TASK gives Al4NPBi2 (No. 6) a calculated bandgap of 0.00 eV.